t-ZrO2 (101) slab in vacuum (P42/nmc, 4 cation layers), indices in the a, b, c = 3.6, 3.6, 5.2 Å setting, adsorbate-free; r2SCAN+rVV10 (remark: not checked against measurements); mean bond distance from surface O to its 3 nearest-neighbor cations: 2.24 angstrom; mean Bader charge q_B of μ_3-O at the surface: -1.34 e; mean bond distance from surface O to its 4 nearest-neighbor cations: 2.21 angstrom; mean Bader charge q_B of μ_4-O at the surface: -1.34 e